Within r2SCAN+rVV10, a heterobilayer of ZrSSe over GaSe, AbbA BcA stacked, with the ZrSSe layer's S, Zr and Se planes in that order going up (stacking notation starts at the bottom, capitals mark anions, common in-plane lattice imposed on the layers) (remark: not checked against measurements) is found to have an interlayer separation measured between the facing planes of atoms of 3.151 Å, an electrostatic potential step Δφ across the slab (vacuum above minus below) of -106.5 mV, an interlayer shear frequency ωS in the rigid-layer model of 15.0 cm^-1, an out-of-plane rigid-layer mode frequency of 30.3 cm^-1 and an electron transfer from the bottom layer to the top layer of 1.23 ×10¹² cm⁻².

Within rev-vdW-DF2, an antiparallel bilayer of H-WTe2 on SnS2 in AbC AcA stacking (stacking notation starts at the bottom, capitals mark anions, common in-plane lattice imposed on the layers) (remark: not checked against measurements; rough, as the gap is nearly or fully closed; sensitive to the choice of valence shells) is found to have an interlayer separation measured between the facing planes of atoms of 3.108 Å.

the AbC AbC-stacked ZrSSe/SnSe2 heterobilayer with ZrSSe on top, ordered Se-Zr-S from the bottom (stacking notation starts at the bottom, capitals mark anions, common in-plane lattice imposed on the layers) was studied in r2SCAN+rVV10 (remark: not checked against measurements), where its interlayer separation measured between the facing planes of atoms equals 3.107 Å, its electrostatic potential step Δφ across the slab (vacuum above minus below) equals 72.4 mV, its interlayer shear frequency ωS in the rigid-layer model equals 16.5 cm^-1, its out-of-plane rigid-layer mode frequency equals 30.4 cm^-1 and its electron transfer from the bottom layer to the top layer equals -0.07 ×10¹² cm⁻².

a bilayer of GaSe-type Ga2SSe (Se-Ga-Ga-S from the bottom) on SnS2 in AbC AbbA stacking (stacking notation starts at the bottom, capitals mark anions, common in-plane lattice imposed on the layers) was studied in rev-vdW-DF2 (remark: not checked against measurements; sensitive to the choice of valence shells), where its interlayer separation measured between the facing planes of atoms equals 3.061 Å.

Within r2SCAN+rVV10, a parallel bilayer of GaSe-type AlSe on PtSe2 in AbC AbbA stacking (stacking notation starts at the bottom, capitals mark anions, common in-plane lattice imposed on the layers) (remark: not checked against measurements) is found to have an interlayer separation measured between the facing planes of atoms of 3.206 Å, an electrostatic potential step Δφ across the slab (vacuum above minus below) of 238.0 mV, an interlayer shear frequency ωS in the rigid-layer model of 14.7 cm^-1, an out-of-plane rigid-layer mode frequency of 25.3 cm^-1 and an electron transfer from the bottom layer to the top layer of -6.49 ×10¹² cm⁻².

Within r2SCAN+rVV10, an R-type WSi2N4 bilayer with AbBcBbA BcCaCcB stacking (-4% equibiaxial strain, bottom-up stacking notation, uppercase anions) (remark: not checked against measurements) is found to have an interlayer separation measured between the facing planes of atoms of 2.992 Å, an electrostatic potential step Δφ across the slab (vacuum above minus below) of 83.6 mV, an interlayer shear frequency ωS in the rigid-layer model of 13.8 cm^-1, an out-of-plane rigid-layer mode frequency of 28.0 cm^-1, an electrostatic potential offset Δφ of the upper layer relative to the lower (averaged over atomic positions) of 81.6 mV and an electron transfer from the bottom layer to the top layer of -1.64 ×10¹² cm⁻².

Within optB86b-vdW, a bilayer of GaSe-type GaInS2 (S-In-Ga-S from the bottom) on PtSe2 in AbC AccA stacking (stacking notation starts at the bottom, capitals mark anions, common in-plane lattice imposed on the layers) (remark: not checked against measurements; sensitive to the choice of valence shells) is found to have an interlayer separation measured between the facing planes of atoms of 2.950 Å.

Within LDA, α-In2Se3-structured bilayer Ga2Te3 with cation coordination 6-4-4-6 and site sequence AcBbA BcCaB from bottom to top (sites labeled bottom to top, uppercase for anions and lowercase for cations) (remark: not checked against measurements; rough, as the gap is nearly or fully closed; a layer's own planes slip at some shifts, so it may keep its form only by symmetry) is found to have an interlayer separation measured between the facing planes of atoms of 3.256 Å, an electrostatic potential step Δφ across the slab (vacuum above minus below) of 5.7 mV, an interlayer shear frequency ωS in the rigid-layer model of 12.5 cm^-1, an out-of-plane rigid-layer mode frequency of 20.0 cm^-1 and an electrostatic potential offset Δφ of the upper layer relative to the lower (averaged over atomic positions) of -4.8 mV.